We ran DFT (r2SCAN) on the (211) surface of Ti3InO (Pm-3m) and found that its surface energy is 1.59 J/m².

We ran hybrid DFT (HSE06) on HgGeTe (Pnma) (remark: without spin-orbit coupling) and found that its theoretical band gap is 0.00 eV.